| Crystal | System | Functional | Remark | Result |
|---|---|---|---|---|
| AlH(CH$_{3}$)$_{2}$* → AlH(CH$_{3}$)* + CH$_{3}$* over RhAl(110) terminated by Al and Rh, CH$_{2}$CHCH$_{2}$ precoverage 3.0 nm⁻² | surface cell area 1.01 nm² | harmonic transition-state theory on rev-vdW-DF2 | this method missed its lab check on clean surfaces' barriers; the saddle has no imaginary mode on a rigid slab | log10 of the forward rate constant in s⁻¹ at 200 °C 2.4; log10 of the forward rate constant in s⁻¹ at 300 °C 4.2; log10 of the forward rate constant in s⁻¹ at 400 °C 5.4; log10(k$_{rev}$/s⁻¹) at 300 °C, per site at unit coverages 3.7; log₁₀ of the reaction probability per gas-surface collision at 300 °C, without blocking by the layer 0.0 |
| the reaction MoO2Br2* + B* → MoO2Br* + BBr* on Mo(321) precovered with 16.2 B per nm² | 1.11 nm² cell | harmonic transition-state theory on optB88-vdW//rev-vdW-DF2 | the same calculation in rev-vdW-DF2 missed its lab check on clean surfaces' barriers; it may split as it lands; the search may have missed a lower arrangement of the layer; may be too fast, as any rise to the separated fragments isn't counted | log₁₀(k$_{1}$/s⁻¹), forward step, per site with θ = 1 for each adsorbed reactant, T = 200 °C 2.5; log₁₀(k$_{1}$/s⁻¹), forward step, per site with θ = 1 for each adsorbed reactant, T = 300 °C 4.4; log₁₀(k$_{1}$/s⁻¹), forward step, per site with θ = 1 for each adsorbed reactant, T = 400 °C 5.8 |
| Rh(CH$_{2}$CHCH$_{2}$)(CO)$_{2}$* dissociation into Rh(CO)$_{2}$* and CH$_{2}$CHCH$_{2}$* on Rh(111) with 6.0 preadsorbed NH per nm² | surface cell area 1.01 nm² | harmonic transition-state theory on RPBE//rev-vdW-DF2 | the layer rearranges into a higher form than its reference, and a lower one may exist; the barrier may be too high, as the path starts above the reactants' lowest state; DFT didn't follow the whole path; may be too fast, as any rise to the separated fragments isn't counted | log10 of the forward rate constant in s⁻¹ at 200 °C -5.9; log10 of the forward rate constant in s⁻¹ at 300 °C -2.7; log10 of the forward rate constant in s⁻¹ at 400 °C -0.5 |
| *Al(CH$_{2}$CHCH$_{2}$)Cl$_{2}$ → *Al(CH$_{2}$CHCH$_{2}$)Cl + *Cl on Ni$_{2}$Al$_{3}$(10-11) (Al-terminated) | - | harmonic transition-state theory on optB88-vdW//rev-vdW-DF2 | the same calculation in rev-vdW-DF2 missed its lab check on barriers | log10 of the forward rate constant in s⁻¹ at 200 °C 12.0; log10 of the forward rate constant in s⁻¹ at 300 °C 12.1; log10 of the forward rate constant in s⁻¹ at 400 °C 12.2; log10(k$_{rev}$/s⁻¹) at 300 °C, per site at unit coverages 8.8; log10 of the reactive sticking coefficient at 300 °C 0.0 |
| *SiI$_{2}$OH → *SiI$_{2}$ + *OH on the Si-terminated (110) facet of Mo$_{5}$Si$_{3}$ | - | harmonic transition-state theory on rev-vdW-DF2 | this method missed its lab check on barriers | log10 of the forward rate constant in s⁻¹ at 200 °C 7.4; log10 of the forward rate constant in s⁻¹ at 300 °C 8.4; log10 of the forward rate constant in s⁻¹ at 400 °C 9.1; log10(k$_{rev}$/s⁻¹) at 300 °C, per site at unit coverages 7.4 |
| Si$_{3}$H$_{8}$* dissociation to SiH$_{3}$SiHSiH$_{3}$* + H* on the (112) face of Si-terminated tetragonal WSi$_{2}$ carrying 4.0 N(CH$_{3}$)$_{2}$ per nm² | surface cell area 1.24 nm² | harmonic transition-state theory on rev-vdW-DF2 | this method missed its lab check on clean surfaces' barriers | log10 of the forward rate constant in s⁻¹ at 200 °C -0.8; log10 of the forward rate constant in s⁻¹ at 300 °C 1.2; log10 of the forward rate constant in s⁻¹ at 400 °C 2.6; log10(k$_{rev}$/s⁻¹) at 300 °C, per site at unit coverages 0.9; log₁₀ of the reaction probability per gas-surface collision at 300 °C, without blocking by the layer -12.0 |
| loss of one H atom from adsorbed CH$_{3}$CH(CH$_{3}$)OH to the Ru(0001) surface, leaving CH$_{3}$CH(CH$_{3}$)O* and H*, at a fluorine precoverage of 11.8 atoms per nm² | surface cell area 1.02 nm² | harmonic transition-state theory on rev-vdW-DF2 | this method missed its lab check on clean surfaces' barriers; may be too fast, as any rise to the separated fragments isn't counted | log10 of the forward rate constant in s⁻¹ at 200 °C -7.2; log10 of the forward rate constant in s⁻¹ at 300 °C -3.5; log10 of the forward rate constant in s⁻¹ at 400 °C -1.0; log₁₀ of the reaction probability per gas-surface collision at 300 °C, without blocking by the layer -8.2 |
| reaction Ir(Cp)* + H* → Ir* + CpH* on Ir(100) | - | harmonic transition-state theory on RPBE//rev-vdW-DF2 | only an estimate, as no saddle converged | log₁₀(k$_{1}$/s⁻¹), forward step, per site with θ = 1 for each adsorbed reactant, T = 200 °C -14.8; log₁₀(k$_{1}$/s⁻¹), forward step, per site with θ = 1 for each adsorbed reactant, T = 300 °C -10.1; log₁₀(k$_{1}$/s⁻¹), forward step, per site with θ = 1 for each adsorbed reactant, T = 400 °C -6.7; log10(k$_{rev}$/s⁻¹) at 300 °C, per site at unit coverages 1.3 |
| RhCl(CO)$_{2}$(ads) → Rh(CO)$_{2}$(ads) + Cl(ads) on Si-terminated RhSi(011), MnP structure with axes b < a < c, at an I precoverage of 7.6 nm⁻² | surface cell area 1.58 nm² | harmonic transition-state theory on r2SCAN+rVV10//rev-vdW-DF2 | the same calculation in rev-vdW-DF2 missed its lab check on clean surfaces' barriers; the saddle is mainly another motion than the bond's breaking; may be too fast, as any rise to the separated fragments isn't counted | log10 of the forward rate constant in s⁻¹ at 200 °C -1.4; log10 of the forward rate constant in s⁻¹ at 300 °C 0.9; log10 of the forward rate constant in s⁻¹ at 400 °C 2.5 |
| reaction W(C6H6)2* → W(cyclo[CCHCHCHCHCH])(C6H6)* + H* on W(110) | - | harmonic transition-state theory on rev-vdW-DF2 | this method missed its lab check on barriers | log10 of the forward rate constant in s⁻¹ at 200 °C 7.3; log10 of the forward rate constant in s⁻¹ at 300 °C 8.2; log10 of the forward rate constant in s⁻¹ at 400 °C 8.9; log10 of the reactive sticking coefficient at 300 °C 0.0 |
| the reaction NH* + O* → OH* + N* on Al/Ru-terminated RuAl(110) | - | harmonic transition-state theory on r2SCAN+rVV10//rev-vdW-DF2 | the same calculation in rev-vdW-DF2 missed its lab check on barriers; the slab's lower magnetic state isn't used | log₁₀(k$_{1}$/s⁻¹), forward step, per site with θ = 1 for each adsorbed reactant, T = 200 °C -2.4; log₁₀(k$_{1}$/s⁻¹), forward step, per site with θ = 1 for each adsorbed reactant, T = 300 °C 0.3; log₁₀(k$_{1}$/s⁻¹), forward step, per site with θ = 1 for each adsorbed reactant, T = 400 °C 2.3; log10(k$_{rev}$/s⁻¹) at 300 °C, per site at unit coverages 4.3 |
| the reaction Hdmap* → dmap* + H* on Al-terminated NiAl(100) | Hdmap: 1-dimethylamino-2-propanol, dmap: 1-dimethylamino-2-propoxide | harmonic transition-state theory on RPBE//rev-vdW-DF2 | - | log10 of the forward rate constant in s⁻¹ at 200 °C 12.0; log10 of the forward rate constant in s⁻¹ at 300 °C 12.1; log10 of the forward rate constant in s⁻¹ at 400 °C 12.2; log10(k$_{rev}$/s⁻¹) at 300 °C, per site at unit coverages -1.3; log10 of the reactive sticking coefficient at 300 °C -4.2 |